First-principles data

orthorhombic C₇H₃NO₆U (space group P2₁2₁2₁) by r2SCAN+rVV10 -> hole mass (along a) 6.9 m_e, hole mass (along b) 7.2 m_e
monoclinic C₁₈H₈N₄O₂ (space group C2/m) by r2SCAN+rVV10 -> electrons per atom (filled shells, C 2p) 2.6, band centre from the valence band top (filled shells, C 2p) -5.20 eV, electrons per atom (filled shells, H 1s) 0.7, band centre from the valence band top (filled shells, H 1s) -5.88 eV, electrons per atom (filled shells, O 2p) 4.6, band centre from the valence band top (filled shells, O 2p) -3.31 eV
tetragonal AsPd₅Pt (space group P4/mmm) by DFT-r2SCAN -> electrons per atom (filled shells, Pd 4d) 9.2, band centre from the Fermi level (filled shells, Pd 4d) -2.82 eV, electrons per atom (filled shells, Pt 5d) 9.1, band centre from the Fermi level (filled shells, Pt 5d) -2.54 eV, electrons per atom (filled shells, As 4s) 1.6, band centre from the Fermi level (filled shells, As 4s) -12.44 eV
orthorhombic sodium tetrahydroxocuprate(II) (space group Pna2₁) by DFT-r2SCAN -> bulk over shear modulus 1.57, longitudinal sound speed 5.02 km/s, transverse sound speed 2.95 km/s, mean sound speed 3.27 km/s, Debye temperature 467 K, minimum lattice thermal conductivity 1.4 W/(m K)
triclinic Fe₅O₁₅Sr₆ (space group P1) by r2SCAN+U -> electron mass (at 16° from a) 6.9 m_e, electron mass (at 18° from the normal to the ac plane) 10 m_e
tetragonal Br₄I₂PdRb₂ (space group I4/mmm) by r2SCAN+rVV10 -> electron density of states mass 0.41 m_e, effective density of conduction states at 300 K 6.5e+18 per cm³, distance to the next conduction band 0.79 eV, hole mass 1.1 m_e, hole density of states mass 4.1 m_e, effective density of valence states at 300 K 2.1e+20 per cm³
tetragonal Mg₁₂Sc₃Y (space group P4/mmm) by DFT-r2SCAN -> field gradient Vzz (Y) 1.18 ×10²¹ V/m², field gradient's asymmetry (Y) 0.00
Li4CrSnO6 (space group C2) by r2SCAN+U -> energy of formation -2.2 eV/atom
TiSb2 (space group I4/mcm) by DFT-r2SCAN -> wavelength (dip in reflectance) 510 nm, reflectance (dip in reflectance) 52 %
monoclinic HgOTl (space group C2/m) by r2SCAN+rVV10 -> nearest neighbours (Hg–O) 2.04 Å, nearest neighbours (Tl–O) 2.40 Å
tetragonal Al₂FeIr₂MnTi₂ (space group P-4m2) by DFT-r2SCAN -> states at the Fermi level per eV per atom of its element (Ti 3d) 0.48, states at the Fermi level per eV per atom of its element (Mn 3d) 0.83, states at the Fermi level per eV per atom of its element (Fe 3d) 0.85, states at the Fermi level per eV per atom of its element (Ir 5d) 0.28, states at the Fermi level per eV per atom of its element (Al 3p) 0.18
monoclinic chromium thiophosphate (space group C2/m) by DFT-HSE06 -> calculated band gap 0.7 eV; vs experimental value: CrPS4 (C2): optical gap = 2.0 eV (few-layer flake, direct-type Tauc plot, charge-transfer edge, differential reflectance Tauc plot)